Simulation summary

crystal  system  functional  remark  result
bare Ru(0001)  reaction RuO4 → RuO3* + O* at a full inhibitor layer of ethanethiol (bound by EtSH → C2H5S* + ½ H2; 6.3 per nm²), 1.57 nm² cell, gas at 10 Pa  transition-state theory on r2SCAN+rVV10  not checked against measurements; each molecule is taken to wait as the bound ion; from a constrained structure, not a true saddle; the inhibitors move aside, over an unknown barrier; the rate leaves out the wait in a deeper state, so may be far too fast; the top may be a constrained point on the way into the layer; with estimated vibrations  log10 of the backward rate constant (s⁻¹) at 250 °C -10.5; decadic logarithm of the reaction probability per incident molecule at 250 °C -0.5
bare (100) face of TiN  reaction MoOCl4 → MoOCl3* + Cl* at a full inhibitor layer of butanal (bound by butanal → C4H7O* + ½ H2; 5.6 per nm²), less one molecule per cell,, cell footprint 1.78 nm², gas pressure set to 10 Pa  transition-state theory on optB88-vdW//r2SCAN+rVV10  not checked against measurements; from a constrained structure, not a true saddle; other bonds change too; with estimated vibrations  log10 of the backward rate constant (s⁻¹) at 400 °C 12.0